crystal  case  theory  remark  mean ICOHP in the starting surface of the gold–gold back bonds that remain intact, surface Au subsequently bonded to 1 added F [eV]  final-state average ICOHP of the unbroken back bonds to Au of surface Au atoms having 1 added F neighbors [eV]
F/Au(111) with 13.7 F atoms nm⁻² adsorbed on the originally clean surface  surface unit cell of 0.87 nm²  r2SCAN+rVV10  a rebuilt layer, which a real surface needn't reach; from a provisional projection  -0.67  -0.68